| Compound | System | Theory | Remark | Distance between Co and O [Å] | Center–ligand internuclear distance R(Co–H) [Å] | Angle H-Co-H [degrees] | H–Co–O angle [degrees] |
|---|---|---|---|---|---|---|---|
| gaseous Co(O)H2 | name: dihydridooxocobalt | ωB97X-D3(BJ) | a species has a lower, rearranged form; the neutral has a lower form | 1.537 | 1.447 | 97 | 107 |